DFT results

Al2InB3N6 in No. 157 by PBEsol (remark: doubtful: the cell and its end members may not have kept one structure) => formation energy referenced to the P3m1 phases of AlBN2 and InBN2 11.23 meV per atom